Q: What does r2SCAN+rVV10 give for Fm-3m HoS(100) on P63/mmc WSe2(0001) (remark: this method failed a lab check: work of separation)?
A: The work of separation W_sep is 0.59 J m-2.

Task: estimate the r2SCAN+rVV10 result for a tetragonal CuInSe2(110)/tetragonal ZnSnP2(110) stack.
Answer: ideal work of separation 1.53 J m-2, shortest interfacial contact distance 2.21 Å and potential step due to the interface dipole -0.01 eV

Q: What does r2SCAN+rVV10 give for I41/amd Sn(100) on Ibam SiS2(010)?
A: The shortest interfacial contact distance is 3.66 Å and the interfacial dipole shift is 0.08 eV.

Q: What does DFT (r2SCAN) give for Ta2C on Si(110)?
A: The interface energy E_int is 1.03 J m-2.

Task: estimate the r2SCAN+rVV10 result for a bcc Mo(100)/tetragonal Ba2ZrO4(001) stack (remark: this method failed a lab check: work of separation).
Answer: work of separation W_sep 1.16 J m-2

Q: What does r2SCAN+rVV10 give for Ni(111) deposited on NaCl(001)?
A: The interfacial distance is 2.69 Å.

Task: estimate the r2SCAN+rVV10 with HSE06 band edges result for β′-NbRu(101)/cubic CeO2(110) (remark: this method failed a lab check: a barrier's change between two metals on one substrate).
Answer: n-type barrier height 0.69 eV and p-type barrier height 2.79 eV

Q: What does DFT (r2SCAN) give for the amorphous ZrO2–crystalline Zr3ScN4 interface, with 4.5 interfacial O atoms per nm² (remark: a learned potential made the glass; this method failed its lab check)?
A: The metal gate effective work function is 3.906 eV.

Task: estimate the r2SCAN+rVV10 with HSE06 band edges result for P63/mcm Zr5Ge3(10-10) on Fm-3m SrTe(100) (remark: this method failed a lab check: a barrier's change between two metals on one substrate).
Answer: n-type barrier height 0.23 eV and p-type barrier height 1.96 eV

Q: What does r2SCAN+rVV10 give for Pt(001) deposited on HfSiO4(101)?
A: The interfacial distance is 2.17 Å.

Q: What does r2SCAN+rVV10 give for an orthorhombic SiS2(010)/rhombohedral CaCO3(10-14) stack?
A: The work of separation W_sep is 0.29 J m-2, the shortest interfacial contact distance is 2.96 Å and the interfacial dipole shift is -0.25 eV.

Task: estimate the r2SCAN+rVV10 result for R-3m RbDyO2(0001) on P63/mmc AgCoO2(0001).
Answer: work of separation W_sep 1.60 J m-2, shortest interfacial contact distance 2.20 Å and interfacial dipole shift -5.62 eV

Task: estimate the r2SCAN+rVV10 result for P63/mmc C(0001) on Pbam PbZrO3(100).
Answer: shortest interfacial contact distance 2.99 Å and interfacial dipole shift -0.53 eV

Task: estimate the r2SCAN+rVV10 result for a monoclinic Nb2Se(100)/α-Ti3SiC2(0001) stack.
Answer: work of separation W_sep 3.01 J m-2, shortest interfacial contact distance 2.47 Å and contact potential difference (CPD) -0.82 eV

Q: What does DFT (r2SCAN) give for the amorphous HfSiO4–Zr3Mn interface (remark: a learned potential made the glass; this method failed a lab check: effective work function on HfO₂)?
A: The metal gate effective work function is 3.807 eV.

Task: estimate the r2SCAN+rVV10 with HSE06 band edges result for P42/nmc ZrO2(001) on P4/nmm BiOI(001).
Answer: VBO (ZrO2 relative to BiOI) -1.90 eV

Task: estimate the r2SCAN+rVV10 with HSE06 band edges result for F-43m BP(110) on F-43m YPtSb(110).
Answer: VBO (BP relative to YPtSb) -1.20 eV and CBO (BP relative to YPtSb) 0.10 eV

Q: What does r2SCAN+rVV10 with HSE06 band edges give for rock-salt LiI(100) on orthorhombic Ca2Ge(100)?
A: The VBO (LiI relative to Ca2Ge) is -3.09 eV and the CBO (LiI relative to Ca2Ge) is 1.17 eV.

Task: estimate the r2SCAN+rVV10 result for Cmcm ZrSi2(001) on I-42d CuInTe2(110) (remark: this method failed a lab check: work of separation).
Answer: work of separation W_sep 1.02 J m-2

Q: What does r2SCAN with HSE06 band edges give for 6H-SiC(000-1) covered by Fe3Si (remark: this method failed its lab check)?
A: The n-type barrier height is 0.81 eV and the p-type barrier height is 2.10 eV.

Q: What does r2SCAN+rVV10 give for an orthorhombic Co2Si(100)/tetragonal CuAlSe2(101) stack (remark: this method failed a lab check: work of separation)?
A: The work of separation W_sep is 1.96 J m-2.

Q: What does HSE06 + SOC give for Hg0.625Cd0.375S0.5Se0.3125Te0.1875/Cd0.9375Mg0.0625S0.3125Se0.3125Te0.375, coherently strained to (001)-oriented GaSb?
A: The CBO (Cd0.9375Mg0.0625S0.3125Se0.3125Te0.375 relative to Hg0.625Cd0.375S0.5Se0.3125Te0.1875) is 0.835 eV, the VBO (Hg0.625Cd0.375S0.5Se0.3125Te0.1875 relative to Cd0.9375Mg0.0625S0.3125Se0.3125Te0.375) is 0.058 eV, the computed bandgap of Hg0.625Cd0.375S0.5Se0.3125Te0.1875 is 0.442 eV and the computed bandgap of Cd0.9375Mg0.0625S0.3125Se0.3125Te0.375 is 1.335 eV.

Task: estimate the r2SCAN with HSE06 band edges result for AlN(0001) covered by RhGe (remark: this method failed its lab check).
Answer: n-type barrier height 2.47 eV and p-type barrier height 3.14 eV

Q: What does r2SCAN+rVV10 give for P63/mmc Ti3SiC2(0001) on P63mc CdS(10-10)?
A: The shortest interfacial contact distance is 2.43 Å and the interfacial dipole shift is -0.26 eV.